hybrid DFT (HSE06) predicts that rhombohedral Al6AsP5 (space group R3) has a median optical transition energy of 5.688 eV.
BEEF-vdW predicts that Zr3GaO (space group Cmcm) has a near-Fermi-level density of states (DOS, window half-width ≈ 0.4 eV) of 0.591 states/eV per atom.